Q: What does SevenNet-0 (machine-learned potential) give for CuInIr$_4$O$_8$ (space group F$\bar{4}$3m)?
A: The energy of formation is -0.6 eV/atom.

Task: estimate the DFT-PBE result for HfGeN$_2$ (space group P4/mmm) (remark: without LO-TO splitting).
Answer: top optical phonon 412 cm-1

Task: estimate the GFN1-xTB (tight binding) result for In$_2$As$_2$AlP$_5$ (space group R3m).
Answer: volume 22 Å³/atom

Task: estimate the SevenNet-l3i5 (machine-learned potential) result for B$_2$NP (space group P3m1) (remark: doubtful: it relaxed to a cell whose proportions differ from the given one's by over 8%).
Answer: bulk modulus 255 GPa

Q: What does DFT-PBEsol give for NbWMo (space group P3m1) (under 4 GPa pressure)?
A: The density of states within about 0.2 eV of the Fermi level is 0.481 states/eV per atom and the mean Fermi velocity is 8.106 10⁵ m/s.

Q: What does DFT-PBEsol give for Al2PAs (space group R3m)?
A: The static permittivity is 11.

Q: What does DFT (r2SCAN) give for TiMoN$_2$ (space group P6$_3$/mmc)?
A: The volume is 10 Å³/atom.

Task: estimate the DFT-PBE result for ScAl$_3$O$_6$ (space group Cm) ((100) in-plane biaxial strain of +0.5%).
Answer: hole mass (harmonic mean over directions) 2.507 m_e, energy relative to the unstrained cell 0.400 meV/atom and mean in-plane stress, positive in tension 1.552 GPa

Q: What does DFT (LDA) give for ordered Sn$_{0.3125}$Ge$_{0.0625}$Si$_{0.625}$ (space group P2) ((100) in-plane biaxial strain of +2%)?
A: The volume is 25 Å³/atom.

Task: estimate the PET-OMat-S+D3(BJ) (machine-learned potential) result for PbHf3O4H6 (space group Fm-3m) (at 12 GPa).
Answer: volume 10 Å³/atom

Task: estimate the DFT-PBEsol result for ordered Cs$_{0.5}$Na$_{0.5}$F (space group P4/mmm).
Answer: lowest optical phonon at the zone centre (negative if imaginary) -163.1 cm⁻¹, mean electronic relative permittivity 2.199, long-wavelength refractive index (mean over directions) 1.483 and birefringence (extraordinary less ordinary index) -0.010

Q: What does DFT-PBEsol give for W$_6$PtCo (space group Pm$\bar{3}$)?
A: The volume is 15 Å³/atom.

Task: estimate the DFT-PBEsol result for InGaO$_3$ II.
Answer: hole mass (harmonic mean over directions) 1.553 m_e

Q: What does DFT-PBE give for InAl$_2$Sb$_3$ (space group P3m1)?
A: The shear modulus (Hill average) is 25.66 GPa, the Young's modulus (Hill average) is 64.78 GPa, the elastic constant C11 is 83.79 GPa, the elastic constant C12 is 28.33 GPa and the elastic constant C13 is 23.64 GPa.

Task: estimate the DFT-PBE result for SnSi3O8 (space group C2) (-2% biaxial strain in the (001) plane).
Answer: volume 16 Å³/atom

Q: What does DFT-PBE give for BaTi$_2$SnS$_6$ (space group P4/mmm) (under 1 GPa pressure)?
A: The lattice constant a is 4.783 Å, the lattice constant c is 9.486 Å, the density is 4.163 g/cm³, the mean distance to the nearest neighbour is 2.569 Å, the shortest distance from S to its first shell of neighbours is 2.345 Å and the longest distance from S to its first shell of neighbours is 2.398 Å.

Q: What does MACE-MPA-0 (machine-learned potential) give for K2SbNbO6 (space group Fm-3m)?
A: The volume is 13 Å³/atom.

Q: What does DFT-PBE give for ordered Ga$_{0.75}$Al$_{0.25}$As (space group R3m)?
A: The volume is 24 Å³/atom.

Task: estimate the PET-MAD-S 1.6 (machine-learned potential) result for SnPSe$_3$ (space group P2$_1$/c) (uniaxially strained by -3% along [100], zero transverse strain).
Answer: energy relative to the unstrained cell 4.087 meV/atom and uniaxial stress, positive in tension -1.671 GPa

Task: estimate the DFT-PBE result for zirconium germanate (ZrGeO$_4$) (space group P$\bar{4}$m2).
Answer: calculated smallest direct gap 1.014 eV

Q: What does MACE-MPA-0 (machine-learned potential) give for half-Heusler ScAuSn (space group F$\bar{4}$3m)?
A: The longitudinal speed of sound in a polycrystal is 3.868 km/s, the transverse speed of sound in a polycrystal is 2.009 km/s and the elastic Debye temperature is 234.6 K.

Q: What does PBE+D3(BJ) give for aluminum thiophosphate (AlPS$_4$) (space group I222)?
A: The energy of formation is -0.6 eV/atom.

Q: What does DFT-PBE give for Y$_2$Au$_2$MgSn (space group P3m1)?
A: The density is 8.268 g/cm³, the mean distance to the nearest neighbour is 2.868 Å, the lattice constant a is 4.662 Å, the lattice constant c is 7.625 Å and the mean distance from the Au site to its first shell of neighbours is 3.052 Å.

Q: What does DFT-PBE give for ordered Ta$_{0.2}$Nb$_{0.8}$C (space group R$\bar{3}$m)?
A: The energy of formation is -0.6 eV/atom.